Crystal, Space group, System, Theory, Electron work function [eV], experiment
ZrMo7 (112) surface, P4/mmm, -, DFT (r2SCAN), 4.38, -
ZrTi2 (30-31) surface, P6/mmm, -, DFT (r2SCAN), 3.21, -
HfTaFe4, P-3m1, (11-22) surface, r2SCAN+rVV10, 4.23, -
Y2B4C (021) surface, Pbam, -, DFT (r2SCAN), 3.48, -
Fe5Co6Al (123) surface, Immm, -, DFT (r2SCAN), 4.87, -
Ba2PrPt (001) surface, P4/nmm, -, r2SCAN+rVV10, 2.58, -
LaIrGe2 (021) surface, Cmcm, -, DFT (r2SCAN), 2.94, -
TbAl2Si2 (0001) surface, P-3m1, -, r2SCAN+rVV10, 4.24, -
AuTl8 (110) surface, I4/mmm, -, DFT (PBEsol), 3.77, -
PrAgAl2 (0001) surface, R-3m, -, DFT (r2SCAN), 2.52, -
CsCl-type GdAu (111) surface, -, -, DFT (r2SCAN), 2.98, -
La2Ni2Cd3 (061) surface, Cmmm, NSP calculation, DFT (r2SCAN), 3.02, -
YNi2B2C (112) surface, I4/mmm, NSP calculation, DFT (r2SCAN), 3.99, -
MgPd3Sn (151) surface, Cmcm, -, DFT (r2SCAN), 4.43, -
TiCrAs2 (211) surface, Pmma, -, DFT (r2SCAN), 4.53, -
Y2Pt (011) surface, Pnma, -, DFT (r2SCAN), 2.85, -
Sc3Pd4Ge4, Immm, (114) surface, r2SCAN+rVV10, 4.26, -
hexagonal NbB2 (10-11) surface, -, -, DFT (r2SCAN), 4.36, "NbB2 (P6/mmm): work function = 3.65 eV (probably effective work function, thermionic emission)"
Yb2ZnSe4 (100) surface, Fd-3m, -, DFT (r2SCAN), 5.72, -
FeAl6 (110) surface, Cmcm, NSP calculation, DFT (r2SCAN), 4.49, -
Hf2RuAl3, P63/mmc, (21-30) surface, DFT (PBEsol), 4.07, -
Y3NiSn2 (201) surface, Pnma, -, r2SCAN+rVV10, 3.80, -
Ag4Zn3 (105) surface, I4/mmm, -, DFT (r2SCAN), 4.41, -
Ti4CO (100) surface, I-4m2, -, DFT (r2SCAN), 3.35, -
Y5Hg2Te2 (100) surface, Cmce, -, r2SCAN+rVV10, 3.56, -
Ca2CoO3 (001) surface, Immm, -, r2SCAN+rVV10, 2.56, -
YRu3B2 (11-21) surface, P6/mmm, -, DFT (PBEsol), 4.21, -
Fe5Co4, I4/mmm, (301) surface, DFT (r2SCAN), 4.88, -
W3B2, Cmmm, (041) surface, DFT (r2SCAN), 4.90, -
Hf3PdC (011) surface, Cmcm, -, DFT (r2SCAN), 3.83, -
Y3InN (210) surface, Pm-3m, -, DFT (r2SCAN), 3.23, -
VMn2Ge3 (041) surface, Cmmm, -, DFT (r2SCAN), 4.33, -